[RPBE//rev-vdW-DF2] MoCl₃(a) → MoCl₂(a) + Cl(a) on the Si-terminated (110) face of Mo₅Si₃ (remark: this method puts whole depositions too far uphill): reaction energy (each species adsorbed separately) = -0.06 eV
[rev-vdW-DF2] layer of adsorbed CH₃ on Si-terminated HfSi(210) (lattice parameters b < c < a), 1.07 nm² cell (remark: at best metastable in rev-vdW-DF2; a forced packing, past saturation): work function (13.1 per nm²) = 4.25 eV, mean Bader charge per adsorbate (13.1 per nm²) = -0.57 e
[optB88-vdW//rev-vdW-DF2] reaction IrO(cod)* → IrO* + cod* on Ir(111), cod: 1,5-cyclooctadiene (remark: this method puts whole depositions too far uphill): reaction energy (each species adsorbed separately) = 0.20 eV
[r2SCAN] low-density amorphous structure of InGaZnO₄ at 5.53 grams per cubic centimetre, Zn atom (bonded to 4 O; 3.24 Å from the defect) at interstitial H (charge -1; as a hydroxyl; nearest metals Ga at 2.2 Å, Zn at 2.4 Å, In at 2.7 Å, Ga at 2.8 Å and Zn at 2.9 Å) (remark: not checked against measurements; a learned potential made the glass; metals trap two of the electrons, and in HSE06 such forms are almost never as stable as charge +1; includes a lasting rearrangement of the glass; without the cell's charged background, about 0.2 eV higher per unit of positive charge; with the core hole its sign may differ): initial-state Zn 1s binding-energy shift (relative to its element's mean in the defect-free film) = 0.41 eV, initial-state Zn 1s binding-energy shift (relative to the same atom without the defect) = 0.39 eV
[optB88-vdW//rev-vdW-DF2] CH₂NCH adsorbed on Si-terminated IrSi(011) (axes b < a < c) (remark: the same calculation in rev-vdW-DF2 missed its lab check): formation energy (against CH4(g), NH3(g) and H2(g)) = 2.53 eV
[PBEsol] cobalt monoaluminide (space group Pm3̄m), freestanding 1.27-nm-thick (100)-oriented thin film, 9 atomic layers, both faces Al-terminated: relaxed interlayer spacing (layers 1 and 2 from the top) = 1.310 Å, relaxed interlayer spacing (layers 2 and 3 from the top) = 1.482 Å, relaxed interlayer spacing (layers 3 and 4 from the top) = 1.422 Å
[RPBE] sulfur atom replacing nickel at the Σ3 [11̄0](112) symmetric tilt grain boundary in NiAl of CsCl type, one solute atom per 0.80 nm² (remark: not checked against measurements): Rice-Wang change in the work of separation per solute atom (negative if embrittling) (solute at its most stable site on either fracture surface) = -2.76 eV
[transition-state theory on HSE06-D3(BJ)//r²SCAN+rVV10] a-MoO₃ with 4.1 OH/nm² (Mo native oxide model), reaction O-[C6H11]* + MoCl5 → O-MoCl4* + [C6H11]Cl at a full inhibitor layer of 3-hexyne (bound by hexyne + H* → C6H11*; 2.7 per nm²), 1.46 nm² cell, gas at 10 Pa (remark: not checked against measurements; a structure isn't fully relaxed; from a constrained structure, not a true saddle; one patch of a glass that a learned potential made; with estimated vibrations): log10 of the net rate per site in s⁻¹, ignoring competing reactions (250 °C) = -22.4, log10 of the net rate per site in s⁻¹, ignoring competing reactions (400 °C) = -17.7, log10 of the net rate per site in s⁻¹, ignoring competing reactions (550 °C) = -14.7
[r²SCAN+rVV10] Ce:Hf₀.₅Zr₀.₅O₂ in the antipolar Pbca phase, 37.5 cation% Ce, stress-free, one quasi-random Ce12Hf10Zr10O64 cell: shortest edge of the pseudocubic cell = 5.213 Å, middle edge of the pseudocubic cell = 5.223 Å, longest edge of the pseudocubic cell = 5.333 Å
[HSE06 on r²SCAN geometries] bare p(2×2) buckled-dimer (100) surface of silicon modified by adding 5.1 HCl per square nanometer, recoil ejection of Cl from the surface, kick along the outward normal to the Cl atom, which has 1 Cl-Si bond to the surface and is outermost, 1.18 nm² cell at 0 K (remark: the same calculation in r2SCAN missed its lab check on differences between elements' cohesive energies): frozen-atom removal energy (to take neutral Cl far away with every atom frozen) = 4.20 eV
[BEEF-vdW on rescaled rev-vdW-DF2 geometries] Zr_Si defect in the topmost plane of the Si-terminated (111) surface of NiSi₂ (remark: the same calculation in rev-vdW-DF2 missed its lab check on pure metals): substitution energy (Zr taken from solid Zr, Si returned to solid Si) = 0.25 eV, segregation energy (from the like site 4.6 Å deep, negative if this site is favored) = 0.09 eV
[ωB97M-V//ωB97X-D3(BJ)] the gas-phase dissociative ionization e⁻ + CHF2CF2 → CHF2⁺ + CF2 + 2 e⁻, parent molecule: 1,1,2,2-tetrafluoroethyl radical (remark: not checked against measurements): thermochemical threshold energy at 0 K = 10.85 eV
[LAK on r²SCAN geometries] In-Zn-O in the amorphous phase (In:Zn at. ratio 5:1), In atom (bonded to 6 O at 2.07 to 2.27 Å), defect-free, quenched sample 2 (remark: such values missed their lab check, which had only other elements; a learned potential made the glass): quadrupole coupling C_Q of ¹¹⁵In = -206 MHz
[transition-state theory on r²SCAN-D4//PBE0-D3(BJ)] gas-phase reaction AlF3 + H2S → AlF2(SH) + HF (remark: not checked against measurements; the saddle lies below the separated products; the barrier from the reactants' complex may be much higher): log10 of the rate per molecule in s⁻¹ under 100 Pa of the co-reactant (200 °C) = 0.3, log10 of the rate per molecule in s⁻¹ under 100 Pa of the co-reactant (300 °C) = 1.5, log10 of the rate per molecule in s⁻¹ under 100 Pa of the co-reactant (400 °C) = 2.3
[r2SCAN] zinc(II) oxide (space group P6₃mc), wurtzite structure, in shear on (0001) along [1-100], other stresses relaxed: strain normal to the plane (at 1.4% shear strain) = 0.0 %, strain normal to the plane (at 3.5% shear strain) = 0.0 %, strain normal to the plane (at 7% shear strain) = 0.1 %, strain normal to the plane (at 10.5% shear strain) = 0.2 %, strain normal to the plane (at 14% shear strain) = 0.4 %, strain normal to the plane (at 17.5% shear strain) = 0.4 %
[RPBE] nickel (space group Fm3̄m), interstitial fluorine (Fᵢ) diffusion, ferromagnetic (remark: not checked against measurements): migration barrier for diffusion in three dimensions (without zero-point energy) = 0.45 eV, migration barrier for diffusion in three dimensions (with zero-point energy) = 0.42 eV
[r²SCAN + T-matrix and Boltzmann transport] zinc-blende AlP (space group F-43m), As on Al's site, neutral, 1e20 defects/cm³ (remark: this method missed its lab check): mean phonon-defect scattering rate from the mass change alone (1 THz) = 0.12 ns⁻¹, mean phonon-defect scattering rate from the mass change alone (1.5 THz) = 0.77 ns⁻¹, mean phonon-defect scattering rate from the mass change alone (2 THz) = 3.7 ns⁻¹, mean phonon-defect scattering rate from the mass change alone (3 THz) = 78 ns⁻¹, mean phonon-defect scattering rate from the mass change alone (4 THz) = 72 ns⁻¹, mean phonon-defect scattering rate from the mass change alone (6 THz) = 40 ns⁻¹
[ωB97X-D3(BJ)] gaseous Ru(chd)(CO)3, name: tricarbonyl(1,3-cyclohexadiene)ruthenium: shortest Ru-C distance (center to ligand) = 1.914 Å, longest Ru-C distance (center to ligand) = 2.178 Å, smallest C-Ru-C angle = 94 degrees, largest C-Ru-C angle = 99 degrees, smallest C-Ru-chd angle = 118 degrees, largest C-Ru-chd angle = 121 degrees
[r²SCAN with semicore states] amorphous multicomponent oxide with In, Ga and Zn cations in a mole ratio of 1:1:2, Ga atom (bonded to 4 O at 1.80 to 1.86 Å), defect-free, quenched sample 5 (remark: such values missed their lab check; a learned potential made the glass): quadrupole coupling C_Q of ⁷¹Ga = -13.9 MHz
[binary-encounter-Bethe (BEB) theory on Hartree-Fock orbitals with an ωB97M-V threshold] gaseous Ti(NH2)(NMe2)2, name: amidobis(dimethylamido)titanium (remark: not checked against measurements; Hartree-Fock's electronic state may differ from DFT's): total electron-impact ionization cross section at 50 eV = 20.6 Å², total electron-impact ionization cross section at 70 eV = 22.0 Å², total electron-impact ionization cross section at 100 eV = 21.5 Å², total electron-impact ionization cross section at 200 eV = 17.3 Å², total electron-impact ionization cross section at 500 eV = 10.2 Å², total electron-impact ionization cross section at 1000 eV = 6.23 Å²
[HSE06 on r²SCAN geometries] In-Ga-O in the amorphous phase (In:Ga at. ratio 1:1), O atom (bonded to 2 In and 2 Ga; 3.30 Å from the defect) at interstitial H (charge +1; as a hydroxyl; nearest metals Ga at 2.4 Å, In at 2.6 Å, Ga at 2.9 Å, In at 3.0 Å and In at 3.2 Å) (remark: such values missed their lab check; a learned potential made the glass): quadrupole coupling C_Q of ¹⁷O = 2.95 MHz
[r²SCAN+rVV10] O vacancy near the interface of amorphous HfO₂ on single-layer WSe₂, 2.0 Å into the amorphous HfO2 from interface 1, total charge +2, reaction: H in the O vacancy + H on a nearby anion → the vacancy + H2 (remark: one path at one site in one model; the reactants have a lower arrangement; not checked against measurements): forward barrier = 0.92 eV, reaction energy (final less initial state) = 0.68 eV
[TASK on r²SCAN geometries] Si₃Ge:As (P-4m2, [As] = 2.5×10²⁰ cm⁻³, 2.08% of Ge sites), ordered alloy, periodic array of neutral dopants, at the undoped r2SCAN lattice, no spin-orbit coupling (remark: the same calculation in HSE06 missed its lab check): calculated change in the band gap (undoped host with as many electrons in jellium) = -0.010 eV
[transition-state theory with Eckart tunneling on PW6B95-D3(BJ)//ωB97X-D3(BJ)] gas-phase abstraction Ir(EtCp)(cod) + H → Ir(cyclo[C(CHCH3)CHCHCHCH])(cod) + H2, cod: 1,5-cyclooctadiene (remark: not checked against measurements): log10 of the rate constant in cm³ molecule⁻¹ s⁻¹ (100 °C, high-pressure limit) = -11.9, log10 of the rate constant in cm³ molecule⁻¹ s⁻¹ (200 °C, high-pressure limit) = -11.6, log10 of the rate constant in cm³ molecule⁻¹ s⁻¹ (300 °C, high-pressure limit) = -11.4, log10 of the rate constant in cm³ molecule⁻¹ s⁻¹ (400 °C, high-pressure limit) = -11.3